DFT results

According to r2SCAN + SOC, BaSr2Ge3S9 in P-1 has a valence-band spin splitting Δ$_v$ of 0.00 meV, a valence-band linear Rashba/Dresselhaus spin-splitting coefficient of 0.00 eV Å, an energy separation of the spin-split conduction bands of 0.00 meV and a spin-splitting coefficient α for conduction electrons of 0.00 eV Å.
According to r2SCAN + SOC, KBe$_2$GaF$_8$ (potassium beryllium gallium fluoride) in C2/m, monoclinic has a valence-band spin splitting Δ$_v$ of 0.00 meV, a valence-band linear Rashba/Dresselhaus spin-splitting coefficient of 0.00 eV Å, an energy separation of the spin-split conduction bands of 0.00 meV and a spin-splitting coefficient α for conduction electrons of 0.00 eV Å.
At the r2SCAN + SOC level, C$_4$H$_8$ClN$_5$ in P-1, triclinic shows a valence-band spin splitting Δ$_v$ of 0.00 meV, a valence-band linear Rashba/Dresselhaus spin-splitting coefficient of 0.00 eV Å, an energy separation of the spin-split conduction bands of 0.00 meV and a spin-splitting coefficient α for conduction electrons of 0.00 eV Å.
According to r2SCAN + SOC, AuOF in R-3, rhombohedral has a valence-band spin splitting Δ$_v$ of 0.00 meV, a valence-band linear Rashba/Dresselhaus spin-splitting coefficient of 0.00 eV Å, an energy separation of the spin-split conduction bands of 0.00 meV and a spin-splitting coefficient α for conduction electrons of 0.00 eV Å.
According to r2SCAN + SOC, MgN$_2$H$_6$Br$_2$ in Pnma, orthorhombic has a valence-band spin splitting Δ$_v$ of 0.00 meV, a valence-band linear Rashba/Dresselhaus spin-splitting coefficient of 0.00 eV Å, an energy separation of the spin-split conduction bands of 0.00 meV and a spin-splitting coefficient α for conduction electrons of 0.00 eV Å.
At the r2SCAN + SOC level, CuYSrTeS$_2$ in Cmcm, orthorhombic shows a valence-band spin splitting Δ$_v$ of 0.00 meV, a valence-band linear Rashba/Dresselhaus spin-splitting coefficient of 0.00 eV Å, an energy separation of the spin-split conduction bands of 0.00 meV and a spin-splitting coefficient α for conduction electrons of 0.00 eV Å.
At the r2SCAN + SOC level, FrPaCl6 in R-3m shows a valence-band spin splitting Δ$_v$ of 0.00 meV, a valence-band linear Rashba/Dresselhaus spin-splitting coefficient of 0.00 eV Å, an energy separation of the spin-split conduction bands of 0.00 meV and a spin-splitting coefficient α for conduction electrons of 0.00 eV Å.
At the r2SCAN + SOC level, CsPF$_6$ (cesium hexafluorophosphate) in R-3, rhombohedral shows a valence-band spin splitting Δ$_v$ of 0.00 meV, a valence-band linear Rashba/Dresselhaus spin-splitting coefficient of 0.00 eV Å, an energy separation of the spin-split conduction bands of 0.00 meV and a spin-splitting coefficient α for conduction electrons of 0.00 eV Å.
According to r2SCAN + SOC, RbInSnCl4 in I4mm has a valence-band spin splitting Δ$_v$ of 0.00 meV and an energy separation of the spin-split conduction bands of 0.00 meV.
At the r2SCAN + SOC level, Cs$_3$HIBr in P2$_1$/m, monoclinic shows a valence-band spin splitting Δ$_v$ of 0.00 meV, a valence-band linear Rashba/Dresselhaus spin-splitting coefficient of 0.00 eV Å, an energy separation of the spin-split conduction bands of 0.00 meV and a spin-splitting coefficient α for conduction electrons of 0.00 eV Å.
According to r2SCAN + SOC, FrRbAu$_4$P$_2$ (francium rubidium gold phosphide) in I-4m2, tetragonal has a valence-band spin splitting Δ$_v$ of 0.00 meV, a valence-band linear Rashba/Dresselhaus spin-splitting coefficient of 0.07 eV Å, an energy separation of the spin-split conduction bands of 1 meV and a spin-splitting coefficient α for conduction electrons of 0.10 eV Å.
At the r2SCAN + SOC level, SrSnTe$_2$ (strontium tin telluride) in R-3m, rhombohedral shows a valence-band spin splitting Δ$_v$ of 0.00 meV, a valence-band linear Rashba/Dresselhaus spin-splitting coefficient of 0.00 eV Å, an energy separation of the spin-split conduction bands of 0.00 meV and a spin-splitting coefficient α for conduction electrons of 0.00 eV Å.
According to r2SCAN + SOC, Ba$_3$OSe$_2$ in C2/c, monoclinic has a valence-band spin splitting Δ$_v$ of 0.00 meV, a valence-band linear Rashba/Dresselhaus spin-splitting coefficient of 0.00 eV Å, an energy separation of the spin-split conduction bands of 0.00 meV and a spin-splitting coefficient α for conduction electrons of 0.00 eV Å.
At the r2SCAN + SOC level, KAg$_2$AlF$_6$ (potassium silver aluminum fluoride) in R-3, rhombohedral shows a valence-band spin splitting Δ$_v$ of 0.00 meV, a valence-band linear Rashba/Dresselhaus spin-splitting coefficient of 0.00 eV Å, an energy separation of the spin-split conduction bands of 0.00 meV and a spin-splitting coefficient α for conduction electrons of 0.00 eV Å.
According to r2SCAN + SOC, Li$_2$CaSnF$_8$ (lithium calcium tin fluoride) in I-4, tetragonal has a valence-band spin splitting Δ$_v$ of 2 meV and an energy separation of the spin-split conduction bands of 0.00 meV.
According to r2SCAN + SOC, TiAt2Br in Amm2 has a valence-band spin splitting Δ$_v$ of 5 meV and an energy separation of the spin-split conduction bands of 3 meV.